First-principles data

We ran DFT (PBEsol) on the (100) surface of In4GaSb5 (Imm2) (9.1 Å film) and found that its mean distance to the closest neighbouring atom is 2.742 Å, its vertical distance between the film's topmost and bottommost nuclei is 7.612 Å and its shortest interatomic distance is 2.634 Å.
We ran DFT (PBEsol) on the (11-20) surface of Cu4Al3 (R-3m) (5.4 Å film) and found that its electron work function is 4.30 eV.